Simulation summary

1. 4H-SiC, Be substituting for C, 4H, C(k) site, q = -2: r2SCAN displacement of Be from the lattice site 0.02 Å
2. cubic AlP, Be substituting for Al, defect charge of -1: r2SCAN displacement of Be from the lattice site 0.00 Å
3. InP, Be substituting for In, defect charge of -1: r2SCAN displacement of Be from the lattice site 0.01 Å
4. monoclinic HfO2 [P21/c], Be on Hf's site, charge -2, Be relaxed off the site, like an interstitial beside a vacancy: r2SCAN displacement of Be from the lattice site 1.01 Å